First-principles data

formula & symmetry & system & method & remark & result \\
\hline
AsNbPTa & Imm2 & (0 1 0) face, 6.8 Å slab & PBEsol & - & DOS near EF (about ±0.2 eV) 0.659 states/eV per atom \\
Co2HfSi2W & Pmc2_1 & (0 1 0) face, 14.1 Å slab & PBE & - & DOS near EF (about ±0.2 eV) 0.686 states/eV per atom \\
WSiC2 & P3m1 & (11-20) surface, 9.3 Å film & PBE & - & DOS near EF (about ±0.2 eV) 0.347 states/eV per atom \\
LaLuTe6 & Amm2 & - & vdW-DF-C09 & - & DOS near EF (about ±0.2 eV) 0.252 states/eV per atom \\
NbMo2 & P-3m1 & (10-10) surface, 3.9 Å film & PBEsol & - & DOS near EF (about ±0.2 eV) 1.144 states/eV per atom \\
AlCu3 & Pmmn & (1 0 0) face, 8.5 Å slab & PBE & - & DOS near EF (about ±0.2 eV) 0.401 states/eV per atom \\
MoRu3 & P63/mmc & (0001) surface, 6.4 Å film & PBE & - & DOS near EF (about ±0.2 eV) 1.216 states/eV per atom \\
ordered Sn0.5Ge0.5 & R-3m & - & RPBE & doubtful & DOS near EF (about ±0.2 eV) 0.020 states/eV per atom \\
Ti2NbN3 & I4/mmm & (001) surface, 12.8 Å film & WC & - & DOS near EF (about ±0.2 eV) 0.470 states/eV per atom \\
hexagonal FeGe & P6/mmm & (10-10) face, 10.0 Å slab & LDA & - & DOS near EF (about ±0.2 eV) 0.764 states/eV per atom; spin polarization around the Fermi energy -40.01 %; highest spin moment of any atom 1.959 μ_B \\
FeB-type SiTi & - & (0 1 0) face, 7.2 Å slab & LDA & - & DOS near EF (about ±0.2 eV) 0.692 states/eV per atom \\
NiPtV & C2/c & (0 0 1) face, 4.3 Å slab & AM05 & - & DOS near EF (about ±0.2 eV) 0.906 states/eV per atom \\